corundum (aluminum(III) oxide), interstitial hydrogen atom neighboring an oxygen self-interstitial (H<sub>i</sub>–O<sub>i</sub>), charge -1, C1 symmetry, local vibrational mode: the 3rd highest of 5, shared by the defect's O and H; r²SCAN; harmonic wavenumber shift Δν on substituting ¹⁸O for ¹⁶O at the defect's oxygen site -6.8 cm-1; change in harmonic vibrational frequency on ¹⁸O labelling of one ¹⁶O lying 0.99 Å from the H of the defect -11.0 cm-1
I2 stacking fault on (0001) in a random wurtzite Zn0.667Mg0.333O alloy, without segregation; PBEsol on r2SCAN geometries (remark: the same calculation in r2SCAN missed its lab check); planar fault energy 96.2 mJ/m²